Simulation summary

Within PBEsol ΔSCF on r2SCAN+rVV10 geometries, a surface Rh atom (bonded to 9 Rh, and to Cl and Si of the adsorbate; 0.1 Å above the adsorbate-free surface's top heavy atom) beside the adsorbed product of the step SiCl4 → SiCl3* + Cl* on adsorbate-free Rh (111) facet (adsorbed at a surface density of 1.01 × 10¹⁴ per cm²) (remark: its lab check passed, but had no case like this; the product may have lower forms) is found to have a Rh 3d5/2 core-level binding energy (CLBE, Fermi-level reference, aligned to one measured peak) of 306.93 eV and a ΔE$_{B}$(Rh 3d5/2) relative to the substrate line of -0.29 eV.
He at a vacancy trap on the Al sublattice of TiAlN$_{2}$ (space group I4$_{1}$/amd) was studied in RPBE on rescaled r2SCAN geometries (remark: not checked against measurements; the lone vacancy reconstructs, with one Ti atom moved from its own site to a site of Al), where its log₁₀ c$_{v}$ for 50% He trapping at 100 °C (c$_{v}$ in vacancies per host atom) equals -51.6, its log₁₀ c$_{v}$ for 50% He trapping at 400 °C (c$_{v}$ in vacancies per host atom) equals -28.6 and its log₁₀ c$_{v}$ for 50% He trapping at 800 °C (c$_{v}$ in vacancies per host atom) equals -18.0.
Within HSE06 ΔSCF on r2SCAN+rVV10 geometries, a B atom (bonded to 3 F, and to O of the surface) of intact adsorbed BF3 on pristine (-111) facet of m-ZrO$_{2}$ (adsorbed at a surface density of 0.75 × 10¹⁴ per cm²) (remark: not checked against measurements) is found to have a B 1s binding energy shift relative to B bonded to 3 F in gas-phase BF$_{3}$ of -3.95 eV.
Within G0W0@ωB97X-D3(BJ)//ωB97X-D3(BJ), gaseous Te(NEt2)(OH) (name: (diethylamido)(hydroxo)tellurium) (remark: not checked against measurements) is found to have an E$_{B}$ of occupied level 14 (numbered from the HOMO, degenerate levels grouped) of 16.2 eV, an E$_{B}$ of occupied level 15 (numbered from the HOMO, degenerate levels grouped) of 18.4 eV, an E$_{B}$ of occupied level 16 (numbered from the HOMO, degenerate levels grouped) of 20.6 eV, an E$_{B}$ of occupied level 17 (numbered from the HOMO, degenerate levels grouped) of 20.6 eV, an E$_{B}$ of occupied level 18 (numbered from the HOMO, degenerate levels grouped) of 23.1 eV and an E$_{B}$ of occupied level 19 (numbered from the HOMO, degenerate levels grouped) of 24.4 eV.
Within r2SCAN meta-GGA, the fcc Rh(111)/N-terminated NaCl-type TaN(111) (7 atomic layers)/fcc Rh(111) stack (layers named in order from the bottom, domain matching 4:3:4 in surface cells, strain within 0.1%, close-packed rows offset in azimuth by 30° then 30° relative to the preceding layer, two leads crystallographically aligned) (remark: an idealized interface; a layer is distorted or partly rebuilt) is found to have a net Bader charge per unit area of the lower Rh of -5.1 e/nm², a Bader charge transfer per unit area, TaN (positive when the TaN donates electrons) of 10.1 e/nm² and a net Bader charge per unit area of the upper Rh of -5.1 e/nm².
Within HSE06 hybrid DFT, Ag on the Ti site in rutile titanium dioxide (charge -2, spin 1/2, about C2h symmetry, nucleus: Ti with 6 O at 1.81 to 2.03 Å, 2.95 Å from the atom with the most spin, mean of 2 alike) (remark: hardly checked against measurements for such a metal) is found to have a smallest-magnitude principal value of the ⁴⁷Ti hyperfine tensor of 0.57 MHz, an intermediate-magnitude principal value of the ⁴⁷Ti hyperfine tensor of 0.69 MHz, a ⁴⁷Ti principal hyperfine coupling constant (largest in magnitude) of 0.82 MHz and a core correction A$_{1c}$ to the isotropic ⁴⁷Ti HFCC of -0.39 MHz.
Within r2SCAN meta-GGA, an O dangling bond (backed by one Si) with added F near the interface of SiO2 on Si(001) (model 3) (5.4 Å into the amorphous SiO2 from interface 1) (remark: one site in one model; the site was built around H, so may be tight; a lower structure may be missing; the passivant doesn't stay bonded at the defect; the defect moves or rebonds away from this site; not checked against measurements) is found to have an energy required to remove the F atom to a free neutral atom at fixed defect charge -1 of 2.61 eV, an energy gained on binding a free fluorine atom when the Fermi level lies at the valence band maximum of silicon of 2.61 eV, a fluorine binding energy referenced to the free atom for a Fermi level in the middle of the silicon band gap (positive when bound) of 2.61 eV and a binding energy E$_{b}$ with respect to a free F atom (E$_{F}$ at the Si CBM, E$_{b}$ > 0 if bound) of 2.61 eV.
Within rev-vdW-DF2//r2SCAN+rVV10, the etch step *Al + *NH + HF(g) + HF(g) → *Al-F + *NH-H + HF(g) (HF splitting its H-F bond over Al and NH, with a second HF as the proton's relay) on AlN(10-10) with each topmost Al capped by one NH$_{2}$ and each topmost N by one H (in-plane cell area of 0.93 nm²) (remark: not checked against measurements; a higher saddle may lie on the way; other bonds change too; the saddle covers only a later part of the step; the saddle covers only part of the step) is found to have a reverse barrier from the adsorbed products of 0.04 eV.
A pair made of H in an interstitial position and P on the Si site in alpha-quartz silica (spin magnetic moments of 1 and 0 μB in charge states -1 and -2, respectively, metastable in charge state -2) was studied in r2SCAN meta-GGA (remark: one charge is never the lowest (negative U); the pair isn't bound at some charges; such values missed their lab check), where its reorganisation energy λ for q = -1, starting at the q = -2 equilibrium geometry equals 2.36 eV.
missing oxygen atom in amorphous In-Si oxide with an In-to-Si atomic ratio of 5:1 (23 electron-trapping sites sampled, Fermi level at the CBM) was studied in HSE06 hybrid DFT (remark: a learned potential made the glass; not checked against measurements), where its proportion of sites with a stable charge of +2 equals 87 % and its proportion of sites with a stable charge of 0 equals 13 %.
Ir on the Mo site in 2H-molybdenum ditelluride was studied in HSE06 hybrid DFT, where its distance between Ir and its nearest neighbor Te in the +1 charge state equals 2.59 Å, its off-center distance of the Ir dopant, charge state +1 equals 0.37 Å, its distance between Ir and its nearest neighbor Te in the 0 charge state equals 2.60 Å, its off-center distance of the Ir dopant, charge state 0 equals 0.36 Å, its distance between Ir and its nearest neighbor Te in the -1 charge state equals 2.62 Å and its off-center distance of the Ir dopant, charge state -1 equals 0.31 Å.
Hf(NEtMe)4 adsorbed on bare rutile SnO2(110) (undissociated, 0.58 molecules/nm²) was studied in r2SCAN+rVV10 (remark: partly dissociated, with a bond stretched by over 18%; at best metastable, as a reacted form is lower in r2SCAN+rVV10), where its q$_{ads}$ (Bader, net) equals 0.70 e and its vacuum level shift ΔE$_{vac}$ due to adsorption equals -1.45 eV.